{"formula": "Pb4SnSTe4", "sg": "Cm", "case": "(010) surface, 9.1 Å film", "xc": "HSE", "remark": "doubtful: it includes the strain energy of another functional's geometry", "surface energy γ [J/m^2]": 0.19}
{"formula": "Hg2ZnSeTe2", "sg": "Cm", "case": "(010) surface, 6.6 Å film", "xc": "PBEsol+D3", "remark": "doubtful: it includes the strain energy of another functional's geometry", "surface energy γ [J/m^2]": 0.47}
{"formula": "V3AsN", "sg": "Cmcm, no. 63", "case": "(110) facet, 8.8-Å-thick slab", "xc": "PET-OMAD-S (machine-learned potential)", "surface energy γ [J/m^2]": 1.98}
{"formula": "InAuZrTe3", "sg": "Cmcm, no. 63", "case": "(010) facet, 22.4-Å-thick slab", "xc": "SG4", "remark": "doubtful: it includes the strain energy of another functional's geometry", "surface energy γ [J/m^2]": 0.11}
{"formula": "La6Co2Pd", "sg": "P-31m, no. 162", "case": "(11-20) facet, 3.5-Å-thick slab", "xc": "PET-OMat-S (machine-learned potential)", "surface energy γ [J/m^2]": 0.82}
{"formula": "Hf2Ni", "sg": "I4/mcm, no. 140", "case": "(100) facet, 9.5-Å-thick slab", "xc": "PET-OMat-S (machine-learned potential)", "surface energy γ [J/m^2]": 1.82}
{"formula": "ScPd7Ga2", "sg": "I4/mmm", "case": "(100) surface, 6.0 Å film", "xc": "PET-OMAD-S (machine-learned potential)", "surface energy γ [J/m^2]": 1.61}
{"formula": "BiAsSe", "sg": "Pnma", "case": "(110) surface, 5.2 Å film", "xc": "GGA-PBEsol", "surface energy γ [J/m^2]": 0.36}